According to r2SCAN, the (0001) surface of RhSn4 (P3121) (ending in half a plane of Sn over Sn) has a tensile surface stress averaged over directions of 0.2 N/m.

At the r2SCAN level, the (001) Ruddlesden–Popper Ti3Gd2Na2O10 surface (Na-terminated, with O beneath) shows a tensile surface stress averaged over directions of 0.6 N/m.

According to r2SCAN, the (100) surface of Ca3Tl (Fm-3m) (ending in half a plane of Ca over CaTl) has a tensile surface stress averaged over directions of 1.7 N/m.

At the r2SCAN level, the (001) Mn2B3 surface (Cmcm, #63) (Mn2B3-terminated, with Mn2B3 beneath) shows a tensile surface stress averaged over directions of 4.1 N/m.

According to r2SCAN, the (10-10) Cu2Rh surface (P-3m1, #164) (terminated by a half-occupied layer of Rh, with Cu beneath) has a tensile surface stress averaged over directions of 1.2 N/m.

At the r2SCAN level, the (10-10) GaCoZr surface (P-62m, #189) (terminated by a half-occupied layer of GaCoZr, with Ga beneath) shows a tensile surface stress averaged over directions of 0.9 N/m.

According to r2SCAN, the (10-10) surface of AgF (P63/mmc) (ending in Ag over 2 F) has a tensile surface stress averaged over directions of -0.3 N/m.

According to r2SCAN, the (110) perovskite-type Rh3LaB surface (terminated by a half-occupied layer of Rh, with LaRhB beneath) has a tensile surface stress averaged over directions of 2.1 N/m.

At the r2SCAN level, the (20-1) surface of Zr5N2 (C2/c) (ending in half a plane of N over 2 Zr) shows a tensile surface stress averaged over directions of 1.1 N/m.

According to r2SCAN, the (001) Bi4Rh7S4 surface (C2/m, #12) (terminated by a half-occupied layer of Rh, with Rh and 2 S beneath) has a tensile surface stress averaged over directions of 0.1 N/m.

At the r2SCAN level, the (101) Al2BaGe2 surface (I4/mmm, #139) (Ge-terminated, with Al beneath) shows a tensile surface stress averaged over directions of 0.1 N/m.

At the r2SCAN level, the (10-10) InZr2C MAX phase surface (P63/mmc, #194) (terminated by In (out of Zr2In), with 2 Zr (out of Zr2In) and 2 C beneath) shows a tensile surface stress averaged over directions of 1.5 N/m.

At the r2SCAN level, the (20-1) PaRb2F7 surface (C2/c, #15) (terminated by a half-occupied layer of F, with a half-occupied layer of F and F beneath) shows a tensile surface stress averaged over directions of 0.1 N/m.

According to r2SCAN, the (100) surface of Mg6In5Sn (Immm) (ending in Mg6In5Sn over Mg6In5Sn) has a tensile surface stress averaged over directions of 1.6 N/m.

At the r2SCAN level, the (0001) RuRhBaO6 surface (P312, #149) (terminated by a half-occupied layer of Ba, with 3 O beneath) shows a tensile surface stress averaged over directions of -0.6 N/m.

According to r2SCAN+rVV10, the (10-1) In2BiLaSe4 surface (P2/m, #10) (terminated by a half-occupied layer of BiIn, with Se beneath) has a tensile surface stress averaged over directions of -0.1 N/m.